Simulation summary

formula & space group & system & method & result \\
\hline
MnSeO4 & R-3 & - & r²SCAN+U+rVV10 & ΔEf -1.2 eV per atom \\
SrGa4 & I4/mmm & - & DFT (r2SCAN) & ΔEf -0.5 eV per atom \\
ScAg3Hg2 & P21/m & (100) facet & DFT (r2SCAN) & E_vac − EF 4.0 eV \\
SrPtGe2Si2O10 & P-421c & - & PBE0 & total magnetic moment per atom 0.0 μB per atom \\